At the r2SCAN+rVV10 level, a Ga atom (in C6H18ClGaSbSi2; bonded to Cl and Sb, and to 2 O of the surface) of the adsorbed product of the step O-GaCl2* + Sb(SiMe3)3 → O-GaCl(Sb(SiMe3)2)* + SiMe3Cl (earlier: GaCl3 monomer binds at O-H and loses Cl as HCl) on α-cristobalite SiO$_{2}$(101) slab with single (Q3) silanols at a coverage of 4.9 nm⁻² (at a coverage of 0.61/nm²) (remark: the product may have lower forms) shows a Ga–Cl bond length of 2.20 Å, a Ga–Sb bond length of 2.56 Å, a shortest Ga(adsorbate)–O(surface) bond length of 1.82 Å, a d$_{max}$(Ga–O) to the surface of 2.13 Å and a height z (z = 0 at the top heavy atom of the adsorbate-free surface) of 0.9 Å.
At the RPBE//r2SCAN+rVV10 level, the etch step *Al + *NH2 + HCl(g) → *Al-Cl + NH3(g) (HCl turning NH2 into NH3; once the site has reacted with 2 HCl) on AlN(10$\bar{1}$0) (clean surface) (in-plane cell area of 0.93 nm²) (remark: not checked against measurements) shows a ΔE (separated reactants → separated products) of 0.34 eV.
At the DD-PBE0 level, V_O in amorphous In-Ga-Mg-O (In:Ga:Mg = 1:1:1 at. ratio) (remark: a learned potential made the glass; not checked against measurements; at some sites another trap is over 1 eV lower) shows a std. dev. of the charge-state transition level ε(+2/0) over sites of 0.33 eV, a site-to-site variation (standard deviation) of the +2/0 level, after any energetically favourable hop at each charge of 0.26 eV and a site-to-site standard deviation of the ε(+2/0) charge-transition level, both charge states at the same site of 0.38 eV.
At the transition-state theory on RPBE level, isolated Ru_ad on Ni(111) (biaxial tension, ε = 1.5%) (remark: not checked against measurements) shows a k$_{hop}$ per path along the easiest direction (T = 25 °C) of 7.3e+10 s⁻¹.
According to HSE06 on r2SCAN+rVV10 geometries, P42/nmc tetragonal Hf$_{0.75}$Zr$_{0.25}$O$_{2}$, La on 12.5% of cation sites, compensating O vacancies on 3.12% of O sites (fully relaxed, single Hf$_{21}$Zr$_{7}$La$_{4}$O$_{62}$ SQS) (remark: not checked against measurements; the tetragonal cell is distorted, and is tetragonal only on average; nearer to cubic than to tetragonal) has a calculated energy gap (counting any defect levels) of 5.64 eV.
At the LAK on r2SCAN geometries level, an O atom (bonded to 2 Ga and 1 Zn; 3.52 Å from the defect) at an O vacancy holding one H (charge +1; as H on metal; the missing O was bonded to 1 Ga and 3 Zn; nearest metals Ga at 1.8 Å, Zn at 2.1 Å, Zn at 2.6 Å, Zn at 2.8 Å and Ga at 3.2 Å) in amorphous oxide of Ga and Zn in the atomic ratio 1:5 (remark: such values missed their lab check; a learned potential made the glass) shows a NQCC C_Q for ¹⁷O of 5.15 MHz.
According to r2SCAN-D4//ωB97X-D3(BJ), the gas-phase dissociative electron attachment e⁻ + SbH(NEtMe)2 → Sb(NEtMe)2⁻ + H (remark: not checked against measurements) has a 0 K thermochemical threshold energy of 1.59 eV.
According to r2SCAN+rVV10, zinc blende GaN co-doped with 25% Ca and 25% Ge on the cation sites (fully relaxed, single Ga$_{24}$Ca$_{12}$Ge$_{12}$N$_{48}$ SQS) has a mean Ga charge state from Bader partitioning, positive for electron loss of 1.61 e, a mean Ge charge state from Bader partitioning, positive for electron loss of 2.00 e, a mean Ca charge state from Bader partitioning, positive for electron loss of 1.44 e and a mean N charge state from Bader partitioning, positive for electron loss of -1.67 e.
At the r2SCAN ΔSCF on HSE06 geometries level, a Si atom (bonded to 3 Si at 2.28 to 2.33 Å; 2.7 Å from the defect's centre; 2.2 Å into the Si from the interface) at C on Si's site with added H (charge -1; 3.8 Å into the Si from the interface) in a stack of SiO$_{2}$ on (001)-oriented Si (remark: atoms' shifts narrowly missed their lab check; one small model of the interface; the frozen core made Si's shifts 12% too large in test molecules) shows a change in the same atom's Si 2p binding energy on introducing the defect of -1.64 eV.
At the r2SCAN meta-GGA level, the S–C complex ($\mathrm{S_{Si}}$–$\mathrm{C_{i}}$) in diamond cubic Si [Fd$\bar{3}$m, #227] (charge +1, Cs symmetry, atom: the defect's C, with 1 S and 2 Si as neighbours) shows an Einstein frequency along the stiffest axis (all other atoms fixed) of 769 cm-1, a second-highest vibrational wavenumber from the single-atom partial Hessian (all other atoms frozen) of 710 cm-1 and a ν̃_E (softest axis, all other atoms fixed) of 332 cm-1.
At the r2SCAN meta-GGA level, $\mathrm{Si_{i}}$ migration in orthorhombic Mo$_{2}$C [Pbcn, #60] (lattice constants a < c < b) shows a net atomic charge of Si from Bader analysis, lowest-energy state of 0.46 e, a magnetic moment of Si in the lowest-energy state of 0 μB, a ΔV$_{rel}$ (ground state) of 13.7 Å3, a shortest Si–C interatomic distance in the most stable configuration of 2.02 Å and a shortest Si–Mo interatomic distance in the most stable configuration of 2.29 Å.
According to HISS, interstitial H near the interface of SiO2 on relaxed Si0.75Ge0.25(001) (5.8 Å into the amorphous SiO2 from interface 2, bonded to 1 O at charge +1, bonded to 1 Si at charge -1) (remark: one site in one model; one charge is only metastable; its depth differs with its charge; the same calculation in HSE06 missed its lab check) has a thermodynamic charge-state transition energy (+1/0) from the valence band top of Si$_{0.75}$Ge$_{0.25}$ of 1.31 eV.
According to HSE06-D3(BJ)//r2SCAN+rVV10, the reaction O-H* + ZrCp(NMe2)3 → O-Zr(C5H5)(NMe2)2* + HNMe2 (first ligand exchange) on hydroxylated monoclinic HfO2(-111), with 2.3 terminal OH, 2.3 bridging OH and 2.3 H2O per nm² (1.31 nm² cell) (remark: r2SCAN+rVV10 missed its lab check on barriers; includes a rearrangement after desorption) has an effective energy barrier including the desorption step (largest climb from any state to any later state) of 0.20 eV.
According to r2SCAN meta-GGA, an O atom (bonded to 2 In and 2 Ga; to 1 In and 2 Ga without the defect; 3.25 Å from the defect) at an O vacancy with one H 6.8 Å away (charge +1; as H on metal; the missing O was bonded to 2 In, 1 Ga and 1 Zn; the metals nearest to the vacant site are Zn at 1.9 Å, In at 1.9 Å, Ga at 2.3 Å, In at 2.5 Å and In at 3.4 Å) in amorphous indium gallium zinc oxide with an atomic ratio of In:Ga:Zn = 3:2:1 (remark: such values missed their lab check; a learned potential made the glass; includes a lasting rearrangement of the glass; the sign means little, as η is near 1) has a NQCC C_Q for ¹⁷O of 2.95 MHz and a quadrupole asymmetry parameter η of 0.98.
At the r2SCAN meta-GGA level, an O atom (bonded to 1 In and 3 Zn; 3.65 Å from the defect) at two interstitial H from a split H2 (charge 0; as one H on metal and a hydroxyl; the metals nearest to either H are Zn at 1.8 Å, In at 2.0 Å, Zn at 2.5 Å, In at 2.6 Å and In at 2.6 Å) in amorphous oxide of In and Zn in the atomic ratio 2:1 (remark: not checked against measurements; a learned potential made the glass; with the core hole its sign may differ) shows a ΔE$_{B}$(O 1s, initial state) with respect to the pristine-film O average of 0.29 eV and a ΔE$_{B}$(O 1s, initial state) with respect to the same site in the defect-free cell of 0.13 eV.
According to r2SCAN on HSE06 geometries, the Al–Ti complex (AlZr–TiHf) in HfZrO$_{4}$ [Pc, #7] (polar orthorhombic phase, alternating Hf/Zr (001) layers, charge state -2, S = 1/2, approximately C1 symmetry) has a spin population summed over all Al atoms of 0.00 electrons, a spin population summed over all Hf atoms of 0.01 electrons, a spin population summed over all O atoms of 0.08 electrons, a spin population summed over all Ti atoms of 0.87 electrons and a spin population summed over all Zr atoms of 0.03 electrons.